## tetragonal Ag5ZnIn (space group #123), neutral In self-interstitial (In(i)), 28-atom host supercell
DFT (LDA) results
D(E) averaged from about 0.4 eV below to about 0.4 eV above EF: 0.292 states/eV per atom

## rhombohedral CuZn2GaSe4 (space group #160), neutral Se monovacancy (V(Se)) (next to 1 Ga and 3 Zn), 32-atom supercell, referenced to the pure elements
hybrid DFT (HSE06) results
remark: doubtful: it includes the strain energy of another functional's geometry
energy of formation: 2.53 eV

## rhombohedral MgScPd4Ga2 (space group #166)
DFT-PBEsol results
bulk modulus: 141 GPa

## tetragonal La8Rh5Co (space group #82), Ru at the Rh position (Ru(Rh)) (site 1 of 2), 1 of 10 replaced
HSE12 results
D(E) averaged from about 0.4 eV below to about 0.4 eV above EF: 0.423 states/eV per atom

## trigonal Hf2Zr2TiSe10 (space group #156), neutral Zr on the Hf site (Zr(Hf)) (site 1 of 2), 45-atom supercell, referenced to the pure elements
r2SCAN+D3(BJ)-ATM results
energy of formation: -0.07 eV

## BaZn2Sb2 (space group P4/nmm), (100) surface, 5.0 Å film
r2SCAN+SOC results
remark: doubtful: it includes the strain energy of another functional's geometry
surface energy: 0.42 J/m²

## tetragonal CaAuCuGe2 (space group #119), neutral Au monovacancy (V(Au)), 25-atom host supercell
r2SCAN-L results
D(E) averaged from about 0.4 eV below to about 0.4 eV above EF: 0.380 states/eV per atom

## orthorhombic SrCaY4O8 (space group #38)
DFT (r2SCAN) results
average distance from Ca to its 6 nearest neighbors: 2.506 Å

## rhombohedral Ni2CuSn4 (space group #166)
DFT (LDA) results
theoretical Eg: 0.00 eV

## beta-Gd2Mo3O12 (space group #113), N at the O position (N(O)) (site 3 of 4), 1 of 24 replaced
RS-DDH results
theoretical energy separation between the highest filled and lowest empty states: 3.149 eV
total magnetization of the cell: 29 Bohr magnetons
largest on-site spin moment: 6.929 Bohr magnetons

## triclinic CrFe8Ga3 (space group #1), far configuration
DFT-PBEsol results
remark: doubtful
minimum Cr–Cr separation: 4.119 Å

## trigonal Ta5Nb3C2N2 (space group #156), vanadium at the Nb position (site 1 of 3), 1 of 12 replaced
SevenNet-0 (machine-learned potential) results
substitutional energy: 0.43 eV

## monoclinic ordered W0.875Mo0.125N (space group #3), neutral Mo on the W site (Mo(W)) (site 3 of 4), 32-atom host supercell
DFT (r2SCAN) results
D(E) averaged from about 0.4 eV below to about 0.4 eV above EF: 0.500 states/eV per atom

## orthorhombic ordered W0.5Mo0.5(010) surface (space group #38), slab thickness = 4.4 Å
PET-OMat-S (machine-learned potential) results
surface energy: 2.85 J/m²

## L12 TiIr3(111) surface, slab thickness = 6.6 Å
DFT-PBEsol results
D(E) averaged from about 0.2 eV below to about 0.2 eV above EF: 1.149 states/eV per atom

## Sn6SiO8 (space group F-43m), Fe substituting for Si, 1 in 4
DFT (r2SCAN) results
remark: doubtful
total magnetization of the cell: 4.001 Bohr magnetons

## A15 V3Ge (space group Pm-3n), neutral Ge vacancy, 32-atom cell
r2SCAN+SOC results
D(E) averaged from about 0.4 eV below to about 0.4 eV above EF: 1.237 states/eV per atom

## cubic Sc4Si3 (space group #220), C at the Si position (C(Si)), 1 of 12 replaced
TM results
remark: doubtful: it includes the strain energy of another functional's geometry
substitutional energy: 1.69 eV

## Al3PSb2 (space group Pm), Sn substituting for Sb (site 4 of 4), 1 in 16
DFT-PBEsol results
theoretical largest Eg near the Fermi energy: 0.452 eV
theoretical energy separation between the highest filled and lowest empty states: 0.000 eV

## SrRhZnIn (space group R3m), neutral In-on-Rh antisite, 32-atom cell
DFT-PBEsol results
remark: doubtful: the average over energy may be far from the value at the Fermi level itself, and can even change the other way
D(E) averaged from about 0.4 eV below to about 0.4 eV above EF: 0.567 states/eV per atom

## Zr2PdCu3In2 (space group P-4m2)
hybrid DFT (HSE06) results
D(E) averaged from about 0.4 eV below to about 0.4 eV above EF: 0.216 states/eV per atom

## hexagonal ScCr6Ge6(10-11) surface (space group #191), slab thickness = 3.8 Å
BEEF-vdW results
remark: doubtful: the cells may be in different spin or electronic states, so their differences needn't come from the stated change
D(E) averaged from about 0.2 eV below to about 0.2 eV above EF: 0.556 states/eV per atom

## rhombohedral Zn4Si3GeO12 (space group #146)
hybrid DFT (HSE06) results
ρ_calc: 5.871 g/cm³
mean nearest-neighbour (NN) spacing: 1.826 Å
lattice constant a: 4.882 Å
cell length c: 25.09 Å
average distance from Ge to its 6 nearest neighbors: 1.890 Å
average distance from Si to its 6 nearest neighbors: 1.807 Å

## monoclinic Ti2Ru3Ni2Al3 (space group #12)
DFT (r2SCAN) results
lattice constant a: 12.39 Å
b: 4.244 Å
cell length c: 5.198 Å
ρ_calc: 7.511 g/cm³
mean nearest-neighbour (NN) spacing: 2.535 Å
conventional-cell β: 105.0 deg